compound; symmetry; system; theory; remark; result
In5P2AsSb2; Imm2; -; DFT (r2SCAN); -; atomic volume 29.8 Å3/atom
AsGaIn3P3; Amm2, No. 38; substitutional mercury on the gallium site (HgGa), on 1 of 4 sublattice sites; hybrid DFT (HSE06); doubtful: it includes the strain energy of another functional's geometry; ΔE_sub 1.90 eV
strontium orthostannate (Sr2SnO4); P42/ncm, No. 138; substitutional chromium on the tin site (CrSn), on 1 of 4 sublattice sites; DFT (PBEsol); -; "lattice constant a 5.687 angstrom; cell parameter along the c axis 12.36 angstrom; ⟨d⟩ from the doped site to its 6 NNs 1.932 angstrom; change in average atomic volume -3.432 %"
AgAsSnTe3; P21/m, No. 11; substitutional silicon on the arsenic site (SiAs), with 25% silicon; hybrid DFT (HSE06); -; "computed largest energy gap near the Fermi level 0.262 eV; computed gap between the highest occupied and lowest unoccupied levels 0.000 eV"
InLaMgZn; F-43m, No. 216; -; MACE-MPA-0 (machine-learned potential); -; E_form -0.36 eV/atom
strontium tungstate (SrWO4); C2/c, No. 15; substitutional titanium on the tungsten site (TiW), on 1 of 4 sublattice sites; SOGGA11; -; "total spin magnetic moment of the cell 2 Bohr magnetons; largest on-site spin moment 0.600 Bohr magnetons"
O8Si2TiZr; Cm, No. 8; substitutional niobium on the titanium site (NbTi), on 1 of 4 sublattice sites; r²SCANh; -; "computed largest energy gap near the Fermi level 3.925 eV; computed gap between the highest occupied and lowest unoccupied levels 0.000 eV; total spin magnetic moment of the cell 1 Bohr magnetons; largest on-site spin moment 0.326 Bohr magnetons"
AlAs2Ga3P2; Pm, No. 6; -; DFT (PBEsol); -; atomic volume 21.4 Å3/atom
Ge3Te4; R-3m, No. 166; substitutional cobalt on the germanium site (CoGe) (site 1 of 2), on 1 of 12 sublattice sites; DFT (LDA); doubtful: it includes the strain energy of another functional's geometry; ΔE_sub -0.34 eV
Mg14MnY; P-6m2, No. 187; neutral yttrium on the magnesium site (YMg) (next to 10 Mg, 1 Mn and 1 Y), 32 atoms per supercell; HSE03; -; "average DOS within approximately ±0.4 eV of the Fermi level 0.455 states/eV per atom; spin polarisation in the vicinity of the Fermi level -4.32 %; total spin magnetic moment of the cell 9.038 Bohr magnetons; largest on-site spin moment 4.596 Bohr magnetons"
triniobium octabromide (Nb3Br8); P-3m1, No. 164; isolated sheet, 2-layer; DFT (LDA); -; average DOS within approximately ±0.2 eV of the Fermi level 0.485 states/eV per atom
(010)-oriented Si4Ti3Zr2 surface; P21/c, No. 14; 6.8 Å thick film; DFT (r2SCAN); -; surface energy 2.47 J/m²
(11-20)-oriented BaCaLi2P2 surface; P-3m1, No. 164; 11.0 Å thick film; r²SCAN+SOC; -; electron affinity (EA) 2.06 eV
(100)-oriented Br4Cs2I2Sn surface; I4/mmm, No. 139; 11.9 Å thick film; DFT (PBEsol); -; valence band maximum below the vacuum level 6.26 eV
Al2N3Sc; Cm, No. 8; substitutional yttrium on the scandium site (YSc) (site 2 of 2), on 1 of 6 sublattice sites; SCAN+rVV10; doubtful: it includes the strain energy of another functional's geometry; ΔE_sub 1.12 eV
(100)-oriented Mo5V4 surface; I4/mmm, No. 139; 9.1 Å thick film; hybrid DFT (HSE06); doubtful: it includes the strain energy of another functional's geometry; surface energy 3.62 J/m²